{"formula": "CaY2Te3", "sg": "No. 164", "case": "neutral tellurium vacancy (next to 6 Y), cell size N_atoms = 24", "xc": "PBEsol+SOC", "DOS near EF (about ±0.4 eV) [states/eV per atom]": 0.496}
{"formula": "ordered Sc0.75In0.25N", "sg": "No. 139", "xc": "DFT-LDA", "calculated width of the largest electronic gap close to EF [eV]": 0.567, "calculated ε(lowest unoccupied) − ε(highest occupied) [eV]": 0.567}
{"formula": "K2NaCoN6O12", "sg": "No. 202", "case": "neutral cobalt antisite on the nitrogen site, cell size N_atoms = 44", "xc": "optB88-vdW", "net spin magnetic moment per cell [Bohr magnetons]": 2.001, "max. atomic spin moment ms [Bohr magnetons]": 1.328}
{"formula": "CsK5H4F2", "sg": "No. 12", "xc": "DSH", "calculated energy band gap [eV]": 6.65}
{"formula": "MgHfTi2O7", "sg": "No. 5", "case": "neutral lithium interstitial, cell size N_atoms = 33", "xc": "DFT (PBEsol)", "net spin magnetic moment per cell [Bohr magnetons]": 1, "max. atomic spin moment ms [Bohr magnetons]": 0.281}
{"formula": "Sc5ZrIn4", "sg": "No. 123", "case": "(110) face, d_slab = 9.3 Å", "xc": "SevenNet-l3i5 (machine-learned potential)", "surface energy [J/m2]": 0.77}
{"formula": "ordered Hf0.5Ti0.5S2", "sg": "No. 12", "case": "2D sheet, 2L", "xc": "SCAN+rVV10", "electron affinity χ [eV]": 5.71}
{"formula": "RhAsP", "sg": "P21/c", "case": "(110) surface, 8.0 Å film", "xc": "HSE06 hybrid DFT", "calculated energy band gap [eV]": 0.00}